Computed values

zinc-blende GaN in F-43m | DFT-HSE06 (remark: doubtful: it includes the strain energy of another functional's geometry) | energy relative to wurtzite: 8.85 meV per atom